First-principles data

- InScN2 (R3m): WC electron effective mass 0.20 m₀
- GaSb, freestanding sheet: r2SCAN meta-GGA (remark: doubtful) work function 5.15 eV